1. SiOCH model surface of methylated a-SiO2 (2.8 Si-CH3/nm², 1.4 OH/nm²), reaction OH* + BuCCH → C6H9* + H2O (BuCCH = 1-hexyne), 1.45 nm² supercell, gas pressure 10 Pa: transition-state theory on optB88-vdW//r2SCAN+rVV10 (remark: r2SCAN+rVV10 missed its lab check on sticking probabilities; one patch of a glass that a learned potential made; the slab may have a lower form; with estimated vibrations) log10 of the rate constant of the reaction from the adsorbed state in s⁻¹ (250 °C) -9.2
2. SiO2/Si0.75Ge0.25(001) stack (unstrained substrate), Si atom (bonded to 4 Si at 2.27 to 2.37 Å; 2.2 Å into the Si0.75Ge0.25 from the interface) in a stack: r2SCAN ΔSCF on HSE06 geometries (remark: atoms' shifts narrowly missed their lab check; one small model of the interface; the alloy is an ordered stand-in; the frozen core made Si's shifts 12% too large in test molecules) core-level Si 2p binding-energy shift (relative to the mean line inside the Si0.75Ge0.25) -0.44 eV
3. thermal ALD of CuAl2 on Al-terminated θ-CuAl2(001) from Cu(P(CH3)3)Cp, then AlI3, then H2, doses: 10 Pa for 2 s then 100 Pa for 10 s then 100 Pa for 10 s, with 5 s purges: a mean-field microkinetic model on RPBE//rev-vdW-DF2 (worse than guessing on published processes) (remark: this model missed its lab check; the precursor already loosens a ligand as it lands; the model has no sink for the precursor's carbon, so any that stays limits growth; saturation is unsure, as dense layers rebuild the surface; etching, with solid C favoured; that may be false, as this functional puts deposition too far uphill; the amount may depend on the film's assumed reach; etching may be this functional's error) net Al growth per cycle (400 °C) -10 atoms/nm², net Cu growth per cycle (400 °C) -5.0 atoms/nm²
4. amorphous In-Ga oxide (In:Ga = 3:1), O atom (bonded to 4 In; 2.90 Å from the defect) at interstitial H (charge +1; as a hydroxyl; nearest metals In at 2.6 Å, In at 2.6 Å, Ga at 2.8 Å, In at 2.8 Å and In at 3.2 Å): HSE06 on r2SCAN geometries (remark: such values missed their lab check; a learned potential made the glass; includes a lasting rearrangement of the glass) quadrupole coupling C_Q of ¹⁷O -3.30 MHz
5. loss of I⁻ from SnClI2 on gas-phase electron attachment to leave neutral SnClI: PBE0-D3(BJ)//ωB97X-D3(BJ) (remark: not checked against measurements) thermochemical threshold energy at 0 K -1.93 eV
6. bare tungsten(110), (cyclopentadienyl)tris(dimethylamido)hafnium adsorbed on a full inhibitor layer of 1,3-dimethylimidazol-2-ylidene (bound by IMe → C5H7N2* + ½ H2; 3.4 per nm²), less one molecule per cell,, lateral cell area: 1.48 nm²: r2SCAN+rVV10 (remark: not checked against measurements) molecular adsorption energy (negative if bound) -1.02 eV
7. pristine TiN (100) facet, surface Ti atom (bonded to 5 N, and to O of the adsorbate; 0.1 Å below the adsorbate-free surface's top heavy atom) beside intact adsorbed SiMe3(OMe), areal coverage of 0.86 per square nanometer: PBEsol ΔSCF on r2SCAN+rVV10 geometries (remark: its lab check passed, but had no case like this; its calibration, in a metal, may not carry over) core-level Ti 2p3/2 binding energy (from the Fermi level, calibrated to one measured line) 454.91 eV
8. reaction of the OH⁻ anion with Si(OSiH3)(OH)2–OSiH3 (model compound for SiO2) that cleaves the Si–O linkage in water, plus 3 explicit H2O, etchant conc. 1 M, proceeding associatively: PBE0-D3(BJ)/SMD//B3LYP-D4 (remark: this method missed its lab check) Gibbs energy barrier at 25 °C (largest rise from the reactants or any minimum reached first) 62.0 kJ/mol, log10 of the Eyring rate per bond in s⁻¹ (25 °C, 1 mol/L of etchant) 1.9
9. polar orthorhombic (Pca21) HfO2 with Mn on 6.25% of the cation sites and compensating vacancies on 3.12% of the O sites, unstressed, disorder represented by a single Hf30Mn2O62 quasirandom cell: HSE06 (remark: not checked against measurements) calculated band gap (counting any defect levels) 3.77 eV
10. non-crystalline HfO2 with 6.7 surface OH groups per square nanometer, HfCl4 adsorbed on a full inhibitor layer of ethanethiol (bound by EtSH + OH* → C2H5S* + H2O; 3.3 per nm²), less one molecule per cell,, 1.19 nm² supercell, gas pressure 10 Pa: transition-state theory on optB88-vdW//r2SCAN+rVV10 (remark: not checked against measurements; one patch of a glass that a learned potential made; with estimated vibrations) log10 of the equilibrium fractional coverage by the intact molecule, ignoring reactions (250 °C) 0.0
11. amorphous Si3N4, surface groups: 4.3 NH2/nm² + 4.3 NH/nm², reaction RuO4 → RuO4* (in which the surface's Si-N bond parts) at a full inhibitor layer of 1,2,4-triazole (bound by triazole + NH2* → C2H2N3* + NH3; 3.4 per nm²), 1.16 nm² supercell, gas pressure 10 Pa: transition-state theory on rev-vdW-DF2//r2SCAN+rVV10 (remark: not checked against measurements; a structure isn't fully relaxed; from a constrained structure, not a true saddle; its edge-sharing tetrahedra may be unusually reactive; one patch of a glass that a learned potential made; the slab has a lower form; with estimated vibrations) log10 of the rate constant of the reaction from the adsorbed state in s⁻¹ (250 °C) -20.2
12. zinc monoxide, Hg_{Zn}, charge 0, atom: Zn with 4 O at 1.97 to 1.99 Å, 5.2 Å from the defect: HSE06 ΔSCF on r2SCAN geometries (remark: such values missed their lab check, which had only other elements) core-level Zn 2p binding-energy shift (relative to the perfect crystal) 0.05 eV
13. gaseous NiHCl, name: chlorohydridonickel: binary-encounter-Bethe (BEB) theory on Hartree-Fock orbitals with an ωB97M-V threshold (remark: not checked against measurements; Hartree-Fock's electronic state may differ from DFT's) electron-impact ionization rate coefficient (Maxwellian electrons, kT = 2 eV) 1.3e-16 m³/s, electron-impact ionization rate coefficient (Maxwellian electrons, kT = 3 eV) 1.3e-15 m³/s, electron-impact ionization rate coefficient (Maxwellian electrons, kT = 5 eV) 9e-15 m³/s, electron-impact ionization rate coefficient (Maxwellian electrons, kT = 10 eV) 4.7e-14 m³/s
14. gas-phase reaction ScCl3 + N2H4 → Sc(NH2NH)Cl2 + HCl: transition-state theory with Eckart tunneling on PBE0-D3(BJ)//ωB97X-D3(BJ) (remark: the same calculation in ωB97M-V missed its lab check on rates; overstated, as the saddle lies below the reactants; the pair may be trapped as a complex) log10 of the rate constant in cm³ molecule⁻¹ s⁻¹ (100 °C, high-pressure limit) -13.1, log10 of the rate constant in cm³ molecule⁻¹ s⁻¹ (200 °C, high-pressure limit) -12.6, log10 of the rate constant in cm³ molecule⁻¹ s⁻¹ (300 °C, high-pressure limit) -12.5, log10 of the rate constant in cm³ molecule⁻¹ s⁻¹ (400 °C, high-pressure limit) -12.5
15. a-InGaZnO (In:Ga:Zn = 1:1:2), O atom (neighbours Zn at 1.97 Å (which has 3 O), Zn at 2.03 Å (4 O), In at 2.17 Å (5 O), In at 2.43 Å (4 O); 3.01 Å from the defect) at an O vacancy (charge +1; the missing O was bonded to 1 In and 2 Zn; nearest metals Zn at 1.9 Å, In at 2.0 Å, Zn at 2.4 Å, Zn at 2.8 Å and In at 3.4 Å): LAK on r2SCAN geometries (remark: not checked against measurements; a learned potential made the glass; this form is never the stable one in HSE06) isotropic ¹⁷O hyperfine coupling -76.0 MHz, principal ¹⁷O hyperfine value (smallest in size) -64.0 MHz, principal ¹⁷O hyperfine value (middle in size) -65.0 MHz, principal ¹⁷O hyperfine value (largest in size) -100 MHz
16. m-Hf0.5Zr0.5O2 (space group P21/c) with substitutional La at 12.5% and Ge at 6.25% of cation sites plus charge-compensating vacancies at 3.12% of O sites, unstressed, disorder represented by a single Hf13Zr13La4Ge2O62 quasirandom cell: LDA (remark: not checked against measurements) energy relative to the polar Pca21 phase 7.7 meV per formula unit
17. gaseous AuMe2(PMe3), name: dimethyl(trimethylphosphine)gold: B2GP-PLYP-D3(BJ)//ωB97X-D3(BJ) (remark: not checked against measurements; an electronic state is unsure) anion vertical detachment energy (the anion is in loosely held pieces) 3.56 eV
18. gaseous Ir(thd)⁻, doublet, anion of: (2,2,6,6-tetramethyl-3,5-heptanedionato)iridium: ωB97M-V//ωB97X-D3(BJ) (remark: a ground state's spin is unsure) electronic energy of the quartet relative to the doublet -0.06 eV
19. wurtzite Al0.67Sc0.33N with Y on 16.7% of the cation sites, (0001) film at +1% biaxial strain, one quasi-random Al24Sc16Y8N48 cell, single domain: r2SCAN (remark: the same calculation in r2SCAN+rVV10 missed its lab check) piezoelectric constant d33,f of a clamped film (along its normal) 19.73 pm/V
20. calcium- and germanium-codoped wurtzite AlN, with 25% and 25% of cation sites occupied, respectively, unstressed, disorder represented by a single Al24Ca12Ge12N48 quasirandom cell: r2SCAN+rVV10 mean Bader charge of Al 2.49 e, mean Bader charge of Ca 1.44 e, mean Bader charge of Ge 2.00 e, mean Bader charge of N -2.11 e
21. gaseous ZrCl2(StBu), name: (tert-butanethiolato)dichlorozirconium: ωB97M-V//ωB97X-D3(BJ) (remark: not checked against measurements; a ground state's spin is unsure) adiabatic electron affinity (the anion is rearranged) 1.38 eV
22. gaseous TaF5(OH2)⁺, doublet, rearranged, cation of: aquapentafluorotantalum: ωB97X-D3(BJ) Hirshfeld charge on the Ta atom 1.16 e, least positive Hirshfeld charge on one F atom -0.15 e, most positive Hirshfeld charge on one F atom -0.12 e, Hirshfeld spin population on the Ta atom 0.00, Hirshfeld spin population on each F atom 0.00
23. H2 adsorbed on bare AlN(10-10), coverage 1.08 per nm², intact: r2SCAN+rVV10 (remark: at best metastable, as a reacted form is lower in r2SCAN+rVV10) shortest bond from adsorbate H to surface Al 2.06 Å, largest change in H-H bond length on adsorption 0.033 Å
24. a-InGaZnO4, In atom (with a share of the trapped electrons; neighbours O at 2.08, 2.12 and 2.30 Å; nearest metal Zn at 2.50 Å; 2.98 Å from the defect) at an O vacancy holding one H (charge -1; as H on metal; the missing O was bonded to 1 In and 3 Zn; nearest metals Zn at 1.7 Å, Zn at 1.9 Å, Zn at 2.6 Å, In at 3.1 Å and Ga at 3.3 Å): LAK ΔSCF on r2SCAN geometries (remark: not checked against measurements; a learned potential made the glass; metals trap two of the electrons, and in HSE06 such forms are almost never as stable as charge +1; without the cell's charged background, about 0.2 eV higher per unit of positive charge) core-level In 3d binding-energy shift (relative to its element's mean in the defect-free film) -0.19 eV